When the reaction MoCp(CO)2(NO)* → Mo(cyclo[CCHCHCHCH])(CO)2(NO)* + H* on Mo(110) precovered with 11.4 O per nm² (cell cross-section 1.75 nm^2) is calculated with RPBE//rev-vdW-DF2 (remark: the layer has a lower arrangement that the search missed; the layer rearranges into a higher form than its reference, and a lower one may exist), the E$_{TS}$ − E(gas-phase reactant) is 1.19 eV and the change in transition-state energy from the clean surface, with both energies relative to the gas is 2.39 eV.
We ran RPBE//rev-vdW-DF2 on HCOOH* → HCOO* + H* on Ru(0001) at a MeCp precoverage of 1.9 nm⁻² (cell cross-section 1.59 nm^2) (remark: any barrier to entering the layer is left out) and found that its E$_{TS}$ − E(gas-phase reactant) is 0.16 eV.